Computed values

[r2SCAN+rVV10] antipolar orthorhombic (Pbca) Hf0.5Zr0.5O2 doped with 6.25 cat.% Ni, charge-compensated by oxygen vacancies on 3.12% of the O sites, fully relaxed Hf15Zr15Ni2O62 supercell, one special quasi-random structure: Q_Bader(Ni), mean = 1.29 e, Q_Bader(Hf), mean = 2.72 e, Q_Bader(Zr), mean = 2.69 e, Q_Bader(O), mean = -1.35 e